First-principles data

| crystal | space group | functional | transverse acoustic velocity vT in polycrystalline form [km/s] | Debye temperature (elastic) [K] |
|---|---|---|---|---|
| cubic Ga3AlPt4Ge4 | P-43m, No. 215 | PET-OMat-S (machine-learned potential) | 1.456 | 186.7 |
| BiSb7 | R3m | MACE-MPA-0 (machine-learned potential) | 1.473 | 153.0 |
| monoclinic PbSnSr2O6 | Cm, No. 8 | PBEsol | 2.137 | 287.1 |
| triclinic ZrCs2Br3Cl3 | P1, No. 1 | PET-OMAD-S (machine-learned potential) | 1.153 | 120.0 |
| monoclinic Zn3Mg3S2Se2Te2 | C2, No. 5 | PBEsol | 2.215 | 253.2 |
| In2H2O2SeS | Pm | MACE-MPA-0 (machine-learned potential) | 1.545 | 201.7 |
| monoclinic Sr2As2O2Te3 | C2/m, No. 12 | PBEsol | 2.067 | 235.2 |
| monoclinic Pt2AsP3 | P21, No. 4 | PBEsol | 3.462 | 453.7 |